compound	symmetry	system	expt.	method	remark	result
RuSiSe	Pmn21	-	-	HSE06	-	HSE06 Fermi surface complexity factor for electrons 1.4; smallest principal electron effective mass (HSE06) 0.53 m_0; HSE06 electron effective mass along the heaviest direction 2.17 m_0; smallest HSE06-calculated vertical energy difference between the electron band and the next band near the CB edge 0.19 eV; assured N_v*K* for electrons (HSE06) 1.4; assured conduction-band density of states effective mass at the HSE06 level 0.92 m_0
α-PbO2-type titanium(IV) oxide	-	-	TiO2 (rutile, P42/mnm): highest zone-centre phonon = 826 cm⁻¹ (single crystal, B2g mode)	r²SCANh	without LO-TO splitting	highest-frequency Γ mode without LO–TO splitting 840 1/cm
Ca3SnO2	P63/mmc	-	-	r²SCAN	-	shear modulus 52 GPa; modulus of elasticity in tension 129 GPa
CoAl3O6	R3	temperature: 300, grain: 20, mass of: Co, mass: 27.0	-	Boltzmann equation in r²SCAN, with Co's mass set to 27	-	mean LTC at 300 K and 20 nm grain size from BTE calculations with the r2SCAN meta-GGA after changing one element's atomic mass 11.48 W/m-K
RbSnF3	Pnma	-	-	HSE06	-	computed band gap 4.61 eV
Nb6C5H	C2/m	-	-	anisotropic Eliashberg theory in r²SCAN	-	anisotropic Migdal–Eliashberg critical temperature T_c calculated with r²SCAN 10.4 K
BaPb3Fe2Nb2O12	P42nm	-	-	r²SCAN	-	incompressibility 89 GPa
Mg3CoO4	R-3m	temperature: 300	-	Boltzmann equation in r²SCAN+U	without scattering by spins	r2SCAN+U direction-averaged lattice thermal conductivity κ_L at 300 K 20.3 W/m-K; minimum over directions of the lattice thermal conductivity κ_l at 300 K from Boltzmann transport using r2SCAN with a Hubbard U correction 14.91 W/m-K; ratio of κ_ph along the most conductive direction to that along the least conductive (300 K, Boltzmann equation, r²SCAN+U) 1.54
TlCuPSe3	P21/c	-	-	harmonic phonons in HSE06 (as a correction to r²SCAN's)	-	lowest zone-center optical phonon frequency (HSE06, imaginary shown as negative) 4 1/cm; maximum HSE06 phonon frequency at Γ (no NAC) 468 1/cm; HSE06 frequency of the lowest cell-doubling zone-boundary mode (imaginary modes shown as negative) 3 1/cm; HSE06 maximum phonon frequency ω_max 474 1/cm
elpasolite Cs2KBiF6	-	-	-	r²SCAN+rVV10	-	heat of formation -2.89 eV per atom
HfTaZnGa4Si	Pmm2	-	-	r²SCAN	-	V/N 15.8 Å³ per atom
Ca3Mg2Cu2Sb4	P-3m1	-	-	r²SCAN	-	shear modulus 34 GPa; modulus of elasticity in tension 84 GPa
elemental gallium-I	-	spin-orbit: if heavy	-	r²SCAN	-	phonon-limited electrical resistivity at 300 K in the lowest-resistivity direction 7.18 μΩ-cm; ratio of the largest to the smallest principal resistivity 7.23; ρ_ph(77 K) from Ziman's formula (r2SCAN, with any SOC correction) 2.57 μΩ-cm; temperature coefficient of the phonon-limited resistivity at 300 K (r2SCAN, with any spin-orbit correction) 0.352 % per K; electron transport relaxation time τ_tr at 300 K (Drude model, r2SCAN, incl. any SOC correction) 10.9 fs; plasma frequency (r2SCAN, with any SOC correction) 5.67 eV
Mg3Bi4	R-3m	-	-	HSE06 with spin-orbit coupling	-	bandgap calculated using HSE06 with SOC 0.00 eV; E_inv (HSE06, negative for inverted bands) -1.01 eV; topological gap (HSE06) 0.00 eV
CaMgMn2O4	Cmmm	-	-	a symmetry test for piezoelectricity	-	largest ratio of the squared effective piezoelectric coefficient e31,f to the absolute permittivity 0.0 GPa; piezoelectric d coefficient for hydrostatic loading 0.0 pC/N; largest shear component of the piezoelectric tensor d_ij 0.0 pC/N; largest squared coupling factor of the thickness-shear mode 0.0 %
2H-silver gallate	P63/mmc	carriers: holes	-	a model fitted to full electron-phonon transport (PBEsol, on bands fitted to HSE06's)	-	optimal orientation-averaged p-type S²σ from a model fitted to full e-ph matrix elements 24 μW/(cm K²)
potassium cuprate(III)	Cmcm	temperature: 300, grain: 50	-	Boltzmann equation in PET-MAD, on a structure that the potential relaxed and DFT didn't	-	MLIP-BTE ⟨κ_lat⟩ at 300 K 3.77 W/m-K; largest eigenvalue of the κ_l tensor at 300 K (MLIP + BTE) 8.87 W/m-K; min. principal κ_L (300 K, BTE, MLIP) 1.01 W/m-K; max/min LTC anisotropy at 300 K (MLIP-BTE) 8.78; average lattice thermal conductivity without isotope scattering at 300 K from the Boltzmann transport equation with a machine-learned interatomic potential 3.83 W/m-K; phonon ⟨Γ/ω⟩ at 300 K (MLIP, BTE) 5.11 %
HfNb3O6	R-3	temperature: 300	-	Boltzmann equation in PET-MAD, on a structure that the potential relaxed and DFT didn't	-	MLIP-BTE ⟨κ_lat⟩ at 300 K 8.68 W/m-K; largest eigenvalue of the κ_l tensor at 300 K (MLIP + BTE) 10.17 W/m-K; min. principal κ_L (300 K, BTE, MLIP) 7.94 W/m-K; max/min LTC anisotropy at 300 K (MLIP-BTE) 1.28; average lattice thermal conductivity without isotope scattering at 300 K from the Boltzmann transport equation with a machine-learned interatomic potential 8.69 W/m-K; phonon ⟨Γ/ω⟩ at 300 K (MLIP, BTE) 1.35 %
Li4CuZnSi2	P-4m2	wavelength: 633, thickness: 10	-	PBEsol, for the best-conducting or the mean polarisation	-	energy of the lowest-lying plasmon mode for the most conducting or the mean polarization 1.63 eV
Ta10Sb5As2Te	Pm	-	-	rev-vdW-DF2	-	density 12.28 g/cm^3; energy relative to competing phases 15 meV atom⁻¹; density of states at the Fermi level 0.39 per eV per atom
Ti2NbAg4Au2In	P4/mmm	-	-	r²SCAN	-	V/N 17.7 Å³ per atom
Li3Mn3Sn2	Cmmm	-	-	r²SCAN	-	energy relative to competing phases 63 meV atom⁻¹; density of states at the Fermi level 0.21 per eV per atom
In4Se5	C2	temperature: 600, bands: hse06, carriers: electrons, doping: 19	-	AMSET without the carriers' screening of phonons (r²SCAN's bands fitted to HSE06's, with spin-orbit coupling)	-	thermoelectric power from AMSET for 10¹⁹ electrons/cm³ at 600 K -394 uV/K; AMSET-calculated power factor (PF) at 600 K, maximised over electron concentration 8.2 μW/(cm K²); peak n-type thermoelectric power factor S²σ at 600 K along the most favorable axis, from AMSET 13.0 μW/(cm K²); ratio of the maximum n-type power factor along the best axis to the worst-axis power factor at the same carrier concentration (AMSET, 600 K) 30.1; maximum figure of merit zT under electron doping at 600 K using an assumed lattice thermal conductivity 0.36
Mg2Au	P4/nmm	(110) facet	-	r²SCAN	-	E_surf 0.79 J/m^2